DFT results

Calculations on KNa3Cu2As2 (space group Pm) with r2SCAN yield a hole mass (along b) of 0.38 m_e, a hole mass (normal to the ab plane) of 1.6 m_e and a hole mass (along a) of 3.9 m_e. With r²SCAN+rVV10, we obtain for Ga4SnSb2Se (space group I-42m) a hole mass (in the ab plane) of 0.40 m_e and a hole mass (along c) of 0.24 m_e. With r²SCAN+rVV10, we obtain for C14H14Cl2CuN2O (space group P21) a hole mass (at 5° from a) of 47 m_e. With r²SCAN+rVV10, we obtain for CsTiSbO4 (space group P21/m) a hole mass (at 2° from [101]) of 1.4 m_e, a hole mass (at 8° from [10−1]) of 2.1 m_e and a hole mass (along b) of 4.8 m_e. With r²SCAN+U, we obtain for Mn2ScTaO6 (space group P21/c) a hole mass (at 6° from the normal to the ab plane) of 2.5 m_e, a hole mass (at 6° from a) of 6.7 m_e and a hole mass (along b) of 7.8 m_e. With r²SCAN+rVV10, we obtain for C12H12HoNaO12 (space group C2221) a hole mass (along c) of 1.0 m_e. With r²SCAN+rVV10, we obtain for AgCu2TaSe4 (space group P-42m) a hole mass (in the ab plane) of 1.1 m_e and a hole mass (along c) of 0.52 m_e. With r²SCAN+U, we obtain for CaLaTiO4 (space group Aem2) a hole mass (along b) of 2.7 m_e, a hole mass (along c) of 4.9 m_e and a hole mass (along a) of 13 m_e. Calculations on NaMnF3 (space group R3c) with r²SCAN+U yield a hole mass (in the ab plane) of 37 m_e and a hole mass (along c) of 29 m_e. With r²SCAN+rVV10, we obtain for ordered Ba0.75Ca0.25Se (space group Cmmm) a hole mass (along b) of 0.72 m_e, a hole mass (along c) of 0.78 m_e and a hole mass (along a) of 0.80 m_e. Calculations on Ba2CeBe2As4 (space group C2/m) with r²SCAN+rVV10 yield a hole mass (along c) of 0.63 m_e, a hole mass (along b) of 0.85 m_e and a hole mass (normal to the bc plane) of 2.3 m_e. With r²SCAN+U, we obtain for RbFeCl3·2H2O (space group Pcca) a hole mass (along a) of 12 m_e.